We ran hybrid DFT (HSE06) on C(N) (next to 3 Mn and 3 Mo) in Mo₂MnMgN₄ in P3̄m1 (6.25% C doping) and found that its total magnetic moment per cell is 19 Bohr magnetons and its maximum local spin moment is 4.106 Bohr magnetons. When Hf(La) in LuLaF₆ in P2/m (substituted fraction x = 1/4) is calculated with DFT (PBE), the total magnetic moment per cell is 1 Bohr magnetons and the maximum local spin moment is 0.690 Bohr magnetons. When Ge(B) in Li₃BN₂ in P4₂/mnm (substituted fraction x = 1/4) is calculated with DFT (r2SCAN), the total magnetic moment per cell is 1 Bohr magnetons and the maximum local spin moment is 0.238 Bohr magnetons. When neutral Ga(As) (site 3 of 3) in Al₂Ga₂PAs₃ in P1 (32 atoms/cell) is calculated with DFT (r2SCAN) (remark: doubtful), the total magnetic moment per cell is 2 Bohr magnetons. When Sb(Se) in Mo₂S₃Se in P3̄m1 (substituted fraction x = 1/6) is calculated with PBE+D3(BJ) (remark: doubtful), the total magnetic moment per cell is 0.500 Bohr magnetons and the maximum local spin moment is 0.072 Bohr magnetons. We ran PBE+D3 on neutral V(Sn) in SnS₂ in Fd3̄m (48 atoms/cell) and found that its total magnetic moment per cell is 2 Bohr magnetons and its maximum local spin moment is 0.376 Bohr magnetons. We ran DFT (PBE) on neutral V(Ti) (site 1 of 2) in Ti₂SrBaO₆ in R3m (30 atoms/cell) (remark: doubtful: the moment doesn't fit the electron count, so bands are partly filled on this k-mesh) and found that its total magnetic moment per cell is 2.525 Bohr magnetons and its maximum local spin moment is 0.497 Bohr magnetons. When Se(F) in cubic CaF₂ (substituted fraction x = 1/16) is calculated with DFT-LDA, the total magnetic moment per cell is 1 Bohr magnetons and the maximum local spin moment is 0.460 Bohr magnetons. When Sr substituting for Na in elpasolite Cs2NaLaCl6 in Fm-3m (1 in 4) is calculated with DFT (PBEsol) (remark: doubtful: the moment doesn't fit the electron count, so bands are partly filled on this k-mesh), the total magnetic moment per cell is 0.785 Bohr magnetons and the maximum local spin moment is 0.105 Bohr magnetons. When Ni substituting for Co in Mg2CoO4 in Fd-3m (1 in 4) is calculated with DFT (PBE), the total magnetic moment per cell is 1.011 Bohr magnetons and the maximum local spin moment is 3.031 Bohr magnetons. We ran DFT-LDA on O(F) in double perovskite InAgCs₂F₆ in Fm3̄m (16.7% O doping) and found that its total magnetic moment per cell is 0.913 Bohr magnetons and its maximum local spin moment is 0.353 Bohr magnetons. When F(O) (site 3 of 4) in Ti₃HfO₈ in P2 (12.5% F doping) is calculated with DFT (r2SCAN), the total magnetic moment per cell is 1 Bohr magnetons and the maximum local spin moment is 0.497 Bohr magnetons.